First-principles data

1. tetragonal LiSnS₃ (space group P4mm): DFT (PBEsol) ΔEf -0.31 eV/atom
2. molybdenum disulfide, free-standing 2D crystal, under an in-plane biaxial strain of +2.4%: DFT (r2SCAN) effective mass of electrons 0.38 mₑ
3. AuIn2 (space group Fm-3m): DFT (r2SCAN) density of states within about 0.2 eV of the Fermi energy 0.327 states/eV per atom, average electron speed at the Fermi level 12.26 10⁵ m/s
4. MnS (space group I-4m2): DFT (PBE) net spin moment 0.00 Bohr magnetons per atom
5. monoclinic Al₄PAs₂Sb (space group Pm), uniaxial strain ∥ [001]: +2.4%: MACE-MPA-0 (machine-learned potential) average volume per atom 24.2 Å3/atom
6. calcium oxide, pressure: 4 GPa: WC computed Eg (direct) 3.869 eV [measured: CaO (NaCl type, Fm-3m) at ambient pressure: smallest direct gap 6.88 eV (single crystal, 2 K, direct gap at X point)]
7. trigonal ScGa₄BN₆ (space group P3m1): DFT (PBEsol) effective mass of electrons 0.24 mₑ
8. tetragonal Ba₂TiSnO₆ (space group P4/mmm), (001) biaxial strain, ε = +1.6%: rigid-ion Morse (force field) average volume per atom 13.7 Å3/atom
9. cubic La₂NiTiO₆ (space group Fm3̄m): DFT (LDA) crystallographic density Dx 7.058 g/cc, mean NN distance 2.068 Å, lattice constant a 7.675 Å, ⟨dNN⟩ (Ni site, 6-fold coordination) 1.935 Å
10. Sr2LaRuO6 (space group R-3): LDA (VWN) net spin moment 0.30 Bohr magnetons per atom
11. monoclinic Au₂InGaO₄ (space group C2/m), uniaxial strain ∥ [001]: -3%: DFT (r2SCAN) ΔE vs. the undeformed cell 6.609 meV per atom, axial stress under uniaxial loading (tensile positive) -5.268 GPa
12. rhombohedral Li₂NbVF₆ (space group R3): DFT (r2SCAN) (remark: doubtful) effective mass of electrons 5.44 mₑ
13. Ba2HgZnO4 (space group P2), +1.5% biaxial strain in the (100) plane: MACE-MPA-0 (machine-learned potential) average volume per atom 19.6 Å3/atom
14. fluorite-type CoSi2 (space group Fm-3m): GFN1-xTB (tight binding) lowest q = 0 optical phonon frequency ν_opt (minus sign if imaginary) 308.3 cm⁻¹
15. tetragonal ordered Sn₀.₀₆₂₅Si₀.₄₃₇₅Ge₀.₅ (space group P4̄m2), pressure: 4 GPa: LAK computed energy gap 0.77 eV
16. MnP-type NiSi (space group Pnma), +1% uniaxial strain along [010], other dimensions held: DFT (PBE) mean NN distance 2.293 Å, min. Ni–1NN distance 2.293 Å, d_max from Ni to its first coordination shell 2.712 Å